DFT results

Si0.5Ge0.5(100)-2×1:H (one per dimer atom) + O (6.5 per nm²), recoil ejection of SiO from the surface, kick along the outward normal to the group SiO as a whole with ligands that it shared with its neighbours, which has 2 Si-Si, 1 Si-Ge and 1 O-Si bonds to the surface and whose Si lies 3.56 Å below the highest atom, 1.22 nm² cell at 0 K, one trajectory after a recoil of 11.18 eV
functional: r2SCAN molecular dynamics
E_kin,⊥(SiO) at t = 88.03 fs: 1.95 eV
E_kin,⊥(SiO) at t = 106.03 fs: 1.56 eV
E_kin,⊥(SiO) at t = 125.53 fs: 1.23 eV
E_kin,⊥(SiO) at t = 148.03 fs: 1.07 eV
E_kin,⊥(SiO) at t = 172.03 fs: 1.04 eV